monoclinic ZrO2 in P21/c, Nb on Zr's site next to interstitial F, charge -1, spin 1/2, about C1 symmetry, nucleus: Nb with 7 O at 1.97 to 2.39 Å, part of the defect and with the most spin
functional: HSE06 hybrid DFT
remark: transition-metal guests' couplings missed their lab check; much of the isotropic part may be the PAW potential's error; the PAW potential put a test molecule's isotropic part far off; the orbital term is left out, and may be large
⁹³Nb principal hyperfine coupling constant of smallest magnitude: -84.2 MHz
intermediate-magnitude principal value of the ⁹³Nb hyperfine tensor: -114 MHz
principal component of A(⁹³Nb) with the largest absolute value: -396 MHz
core-polarization contribution to the ⁹³Nb isotropic hyperfine coupling constant: -48.2 MHz